First-principles data

Compound	Case	Functional	Remark	Result
amorphous SiO2 after drying, with exposed, strained Si and a free OH coverage of 1.4 per nm²	reaction O-H* + Ru(tmm)(CO)3 → O-Ru(CO)3(tmm·H)* (Ru(tmm)(CO)3 = tricarbonyl(trimethylenemethane)ruthenium) at a full inhibitor layer of aniline (bound by aniline → C6H6N* + H*; 1.4 per nm²), less one molecule per cell,, 1.45 nm² supercell, gas pressure 10 Pa	transition-state theory on r²SCAN+rVV10	not checked against measurements; one patch of a glass that a learned potential made; the slab has a lower form; with estimated vibrations	activation energy for reaction out of the adsorbed state from the Arrhenius equation at 250 °C 1.02 eV; log10 of the pre-exponential factor for the reaction from the adsorbed state in s⁻¹ at 250 °C 12.5; base-10 logarithm of the unimolecular rate constant from the adsorbed state in s⁻¹ at 250 °C 2.7; log10(k_rev/s⁻¹) at 250 °C 0.5; log10 of the forward turnover frequency in s⁻¹ at 250 °C, neglecting the reverse reaction -5.3
splitting of the SiH2-Si bond by HF2⁻ at a (100)-type edge atom of a water-solvated ten-atom silicon cage with dangling bonds saturated by hydrogen	associative attack at 1 molar etchant, with 3 more water molecules included explicitly	ωB97M-V/SMD//B3LYP-D4	this method missed its lab check; no saddle was found, so a constrained structure stands in for it	second-transition-state electronic energy ΔE measured from the isolated reactants (Si–Si bond scission) 38.6 kJ mol⁻¹
Si3N4	recoil event initiated on the nitrogen sublattice, β-Si3N4 structure type, one 15.7 eV recoil event along [-0.17 -0.01 0.19 -1] from a site on a threefold rotation axis with 3-fold silicon coordination, directed 70° away from a bonded neighbour, nitrogen atom 3.8 Å ahead lying 1.2 Å off the initial line of flight, 182-atom supercell at 0 K	HSE06 on r²SCAN geometries	not checked against measurements	stored energy E_stored of the displacement damage after structural relaxation 8.42 eV
the aqueous cleavage of the Si-N bond of SiH(OH)2-NHSiH3 (a cluster model of silicon nitride) by H3PO4	3 further explicit waters, etchant at 1 mol/L, associative path	ωB97M-V/SMD//B3LYP-D4	this method missed its lab check; ωB97M-V's Si-N barriers are far below those from measured etch rates	in vacuo electronic energy contribution to the free energy of activation at 25 °C -50.9 kJ mol⁻¹; continuum solvation contribution to ΔG‡ at 25 °C 18.4 kJ mol⁻¹; ZPE part of the Gibbs barrier (25 °C) 14.1 kJ mol⁻¹; thermal correction to ΔH‡ at 25 °C (ZPE not included) -6.4 kJ mol⁻¹; ΔG‡ − ΔH‡ at 25 °C (entropic term, −TΔS‡) 67.6 kJ mol⁻¹